Computed values

## bismuth cobalt palladium oxide (Bi2CoPd3O8) (P-1)
r2SCAN+U results
Co quadrupolar coupling constant C_Q (absolute value): 29.5 MHz
highest Co NQR frequency: 6.02 MHz

## orthorhombic Ca3Mn2O7 (Cmc21)
DFT (r2SCAN) results
mean Mn spin magnetic moment including the spin polarization it induces: 2.93 μ_B

## Sr2AgSn3 (Cm)
DFT (r2SCAN) results
optical reflectivity R at 450 nm: 56 %
optical reflectivity R at 550 nm: 54 %
optical reflectivity R at 633 nm: 53 %
optical reflectivity R at 650 nm: 53 %

## ZrRh2Au (P4/mmm)
DFT (r2SCAN) results
formation enthalpy: -0.7 eV/atom

## Zr2GeTe (R3m)
DFT (r2SCAN) results
⟨V_Bader⟩(Zr): 16.0 Å3
⟨V_Bader⟩(Ge): 26.0 Å3
⟨V_Bader⟩(Te): 32.7 Å3

## scandium hafnium tin carbide (Sc3HfSn2C2) (P3m1)
DFT (r2SCAN) results
Fermi-level density of states g(E_F) in the presence of SOC: 0.38 per eV per atom

## Magnéli phase Ti5O9
r2SCAN+U results
logarithmic volume derivative of the magnetic moment: 0.22
bulk modulus of elasticity: 186 GPa

## intermetallic CaPdAl3 (P21/m)
DFT (r2SCAN) results
lightness (L*): 81
a* value: -2
CIELAB yellow-blue coordinate b*: 3
chroma in the CIE L*a*b* colour space: 4

## C8H10N4NiO6S2 (P-1)
r2SCAN+rVV10 results
magnetic moment: 0.1 μ_B/atom

## intermetallic Nb12Ga3Sn (Pmmm)
DFT (r2SCAN) results
optical reflectivity R at 450 nm: 54 %
optical reflectivity R at 550 nm: 58 %
optical reflectivity R at 633 nm: 59 %
optical reflectivity R at 650 nm: 58 %

## Ba2In(OH)7 (C2/c)
DFT (r2SCAN) results
main component V_zz of the EFG tensor at Ba: -3.54 ×10²¹ V/m²
(V_xx − V_yy)/V_zz at the Ba site: 0.99
Ba quadrupolar coupling constant C_Q (absolute value): 20.2 MHz
highest Ba NQR frequency: 11.6 MHz
main component V_zz of the EFG tensor at In: -8.81 ×10²¹ V/m²
(V_xx − V_yy)/V_zz at the In site: 0.72

## intermetallic PdAg2Zn (P4/mmm)
DFT (r2SCAN) results
bulk modulus B: 128 GPa